Cu2InAlS4 in P-3m1 by WC -> computed smallest direct gap 1.172 eV